{"compound": "rhombohedral Bi₂LaGaO₆", "space_group": "R3, No. 146", "method": "HSE06+BSE", "reflectance at 589 nm [%]": 19.02, "n(589 nm)": 2.547}
{"compound": "K2CuAuBr6", "space_group": "I4/mmm", "system": "on the lattice of K2CuAuCl6", "method": "DFT (PBEsol)", "reflectance at 589 nm [%]": 28.34, "n(589 nm)": 0.994, "extinction coefficient at 589 nm": 1.254, "n(193 nm)": 2.209, "extinction coefficient at 193 nm": 0.667}
{"compound": "TiAl3-type Pd3In", "space_group": "I4/mmm", "system": "+1.2% shear strain between [100] and [001]", "method": "DFT (PBEsol)", "reflectance at 589 nm [%]": 62.94, "n(589 nm)": 2.427, "extinction coefficient at 589 nm": 3.802, "n(193 nm)": 1.453, "extinction coefficient at 193 nm": 1.419}
{"compound": "Mo2IrCo5", "space_group": "Amm2", "method": "r2SCAN meta-GGA", "reflectance at 589 nm [%]": 67.81, "n(193 nm)": 0.957}
{"compound": "NiSi", "space_group": "Pmmn", "system": "+3.38% shear strain between [001] and [010]", "method": "optPBE-vdW", "reflectance at 589 nm [%]": 55.48, "n(589 nm)": 3.338, "extinction coefficient at 589 nm": 3.342, "n(193 nm)": 1.517, "extinction coefficient at 193 nm": 2.703, "experiment": "NiSi (Pnma): refractive index = 2.039 (at 400 nm, polycrystalline film)"}
{"compound": "tetragonal TaRu", "system": "+1.5% uniaxial strain along [001], other dimensions held", "method": "r2SCAN meta-GGA", "reflectance at 589 nm [%]": 50.17, "n(589 nm)": 4.026, "extinction coefficient at 589 nm": 2.657, "n(193 nm)": 1.374, "extinction coefficient at 193 nm": 3.227}
{"compound": "tetragonal LiMn₂Rh₃", "space_group": "P4/mmm, No. 123", "method": "DFT (PBEsol)", "reflectance at 589 nm [%]": 62.71, "n(589 nm)": 3.229, "extinction coefficient at 589 nm": 4.093, "n(193 nm)": 0.852, "extinction coefficient at 193 nm": 2.078}
{"compound": "trigonal In₂Al₆Sb₅As₃", "space_group": "P3m1, No. 156", "system": "-0.5% biaxial strain in the (0001) plane", "method": "DFT (PBEsol)", "reflectance at 589 nm [%]": 40.15, "n(589 nm)": 4.405, "extinction coefficient at 589 nm": 0.473, "n(193 nm)": 0.913, "extinction coefficient at 193 nm": 2.305}
{"compound": "BaBiO3", "space_group": "Pm-3m", "system": "at 6 GPa", "method": "OFR2", "reflectance at 589 nm [%]": 2.133, "n(589 nm)": 1.331, "extinction coefficient at 589 nm": 0.079, "n(193 nm)": 2.316, "extinction coefficient at 193 nm": 1.037}
{"compound": "Ru2Si", "space_group": "P-62m", "method": "r2SCAN meta-GGA", "reflectance at 589 nm [%]": 64.33, "n(589 nm)": 2.677, "n(193 nm)": 1.793}
{"compound": "orthorhombic GeS", "space_group": "Pmma, No. 51", "method": "DFT-LDA", "reflectance at 589 nm [%]": 21.78, "n(589 nm)": 2.720, "extinction coefficient at 589 nm": 0.268, "n(193 nm)": 1.724, "extinction coefficient at 193 nm": 2.551, "experiment": "GeS (Pnma): refractive index = 3.267 (at 589 nm)"}
{"compound": "orthorhombic LaLu₂TaO₇", "space_group": "Cmcm, No. 63", "system": "+1.5% biaxial strain in the (001) plane", "method": "HSE06+BSE", "reflectance at 589 nm [%]": 13.50, "n(589 nm)": 2.162}
{"compound": "HfMo2CrN4", "space_group": "P3m1", "method": "v2-sregTM", "reflectance at 589 nm [%]": 60.10, "n(589 nm)": 2.411, "extinction coefficient at 589 nm": 3.541, "n(193 nm)": 2.387, "extinction coefficient at 193 nm": 1.809}
{"compound": "MoRu4Cu", "space_group": "I422", "method": "r2SCAN meta-GGA", "reflectance at 589 nm [%]": 65.13, "n(589 nm)": 4.550, "extinction coefficient at 589 nm": 4.625, "n(193 nm)": 0.922, "extinction coefficient at 193 nm": 2.627}
{"compound": "orthorhombic Zr₃Pd₃Al₂Ga", "space_group": "Ama2, No. 40", "method": "OFR2", "reflectance at 589 nm [%]": 59.27, "n(589 nm)": 3.518, "extinction coefficient at 589 nm": 3.760, "n(193 nm)": 1.431, "extinction coefficient at 193 nm": 2.021}
{"compound": "Fe5Al3", "space_group": "Cmmm", "system": "-1.5% uniaxial strain along [001]", "method": "r2SCAN meta-GGA", "remark": "doubtful: it relaxed to a cell whose proportions differ from the given one's by over 8%", "reflectance at 589 nm [%]": 50.99, "n(589 nm)": 3.129, "extinction coefficient at 589 nm": 2.914, "n(193 nm)": 1.935, "extinction coefficient at 193 nm": 1.945}
{"compound": "cubic Ir₇Hg", "space_group": "Fm3̄m, No. 225", "method": "DFT-LDA", "reflectance at 589 nm [%]": 76.20, "n(589 nm)": 2.324, "extinction coefficient at 589 nm": 5.292, "n(193 nm)": 1.255, "extinction coefficient at 193 nm": 1.666}
{"compound": "MgSiO₃ post-perovskite", "system": "at 3 GPa", "method": "r2SCAN meta-GGA", "reflectance at 589 nm [%]": 7.566, "n(589 nm)": 1.759, "extinction coefficient at 589 nm": 0.000, "n(193 nm)": 1.969, "extinction coefficient at 193 nm": 0.043, "experiment": "MgSiO3 (phase not stated) at ambient pressure: refractive index = 1.65 (at 589 nm)"}
{"compound": "tetragonal SrCaTe₄", "space_group": "P4/nbm, No. 125", "method": "DFT (PBEsol)", "reflectance at 589 nm [%]": 41.39, "n(589 nm)": 4.170, "n(193 nm)": 1.427, "extinction coefficient at 193 nm": 1.909}
{"compound": "tetragonal Cu₂NiAl₃", "space_group": "P4/mmm, No. 123", "system": "on the lattice of Ru2NiAl3", "method": "DFT (PBEsol)", "reflectance at 589 nm [%]": 66.62, "n(589 nm)": 2.748, "extinction coefficient at 589 nm": 4.346, "n(193 nm)": 1.112, "extinction coefficient at 193 nm": 2.184}
{"compound": "tetragonal FeCo₂Ga₃", "space_group": "P4/mmm, No. 123", "method": "DFT (PBEsol)", "reflectance at 589 nm [%]": 52.39, "n(589 nm)": 2.567, "extinction coefficient at 193 nm": 3.556}
{"compound": "tetragonal Y₂CoNi₄Si₃", "space_group": "P4̄m2, No. 115", "system": "+2% uniaxial strain along [100]", "method": "DFT (PBEsol)", "reflectance at 589 nm [%]": 54.96, "n(589 nm)": 2.371, "extinction coefficient at 589 nm": 3.113, "n(193 nm)": 1.915, "extinction coefficient at 193 nm": 1.949}
{"compound": "tetragonal Zr₃Al₂", "space_group": "P4/mbm, No. 127", "system": "at 10 GPa", "method": "DFT (PBEsol)", "reflectance at 589 nm [%]": 43.95, "n(589 nm)": 3.029, "extinction coefficient at 589 nm": 2.320, "n(193 nm)": 1.687, "extinction coefficient at 193 nm": 1.963}
{"compound": "orthorhombic TaTi₃C₂Ge₂", "space_group": "Pmm2, No. 25", "system": "+1.6% uniaxial strain along [001], other dimensions held", "method": "r2SCAN meta-GGA", "reflectance at 589 nm [%]": 46.69, "n(589 nm)": 3.610, "extinction coefficient at 589 nm": 2.416, "n(193 nm)": 1.599, "extinction coefficient at 193 nm": 2.421}
{"compound": "orthorhombic RuNiCu₅Al", "space_group": "Pmm2, No. 25", "method": "r2SCAN meta-GGA", "reflectance at 589 nm [%]": 61.12, "n(589 nm)": 3.214, "extinction coefficient at 589 nm": 3.913, "n(193 nm)": 1.444, "extinction coefficient at 193 nm": 1.967}
{"compound": "tetragonal Nb₄W₅Ta", "space_group": "P4/mmm, No. 123", "method": "v2-sregTM", "reflectance at 589 nm [%]": 54.08, "n(589 nm)": 3.061, "n(193 nm)": 1.046, "extinction coefficient at 193 nm": 3.040}
{"compound": "Zr2Al3", "space_group": "Fdd2", "system": "-3% biaxial strain in the (001) plane, other dimensions held", "method": "DFT (PBEsol)", "reflectance at 589 nm [%]": 52.27, "n(589 nm)": 3.653, "extinction coefficient at 589 nm": 2.994, "n(193 nm)": 1.619, "extinction coefficient at 193 nm": 2.799}
{"compound": "MoSn2O6", "space_group": "P42/mnm", "method": "DFT (PBEsol)", "remark": "doubtful", "reflectance at 589 nm [%]": 17.53, "n(589 nm)": 2.191, "n(193 nm)": 1.960, "extinction coefficient at 193 nm": 1.031}
{"compound": "trigonal W₂MoS₂Se₂Te₂", "space_group": "P3m1, No. 156", "method": "rev-vdW-DF2", "reflectance at 589 nm [%]": 40.42, "n(589 nm)": 4.284, "extinction coefficient at 589 nm": 0.917, "n(193 nm)": 1.752, "extinction coefficient at 193 nm": 2.060}
{"compound": "cubic TaInF₃", "space_group": "Pm3̄m, No. 221", "method": "DFT (PBEsol)", "remark": "doubtful: a missing or small moment may come from starting with too little spin, or none", "reflectance at 589 nm [%]": 67.85, "n(589 nm)": 0.482, "extinction coefficient at 589 nm": 1.950, "n(193 nm)": 1.530, "extinction coefficient at 193 nm": 0.622}
{"compound": "AgCu2GaS4", "space_group": "Pmn21", "system": "-1% uniaxial strain along [001]", "method": "r2SCAN meta-GGA", "reflectance at 589 nm [%]": 3.846, "n(589 nm)": 1.275, "extinction coefficient at 589 nm": 0.358, "n(193 nm)": 2.239, "extinction coefficient at 193 nm": 1.357}
{"compound": "Ti2Co8Zn3InGa2", "space_group": "I4/mmm", "method": "DFT (PBEsol)", "reflectance at 589 nm [%]": 57.12, "n(589 nm)": 3.482, "extinction coefficient at 589 nm": 3.520, "n(193 nm)": 1.786, "extinction coefficient at 193 nm": 2.032}